monoclinic BaSrBiSbO6 in Cm, monoclinic by MACE-MPA-0 (machine-learned potential) (remark: doubtful: the cell and its end members may not have kept one structure) → energy relative to the composition-weighted average of Ba2BiSbO6 and Sr2BiSbO6 in their C2/m forms 7.521 meV atom⁻¹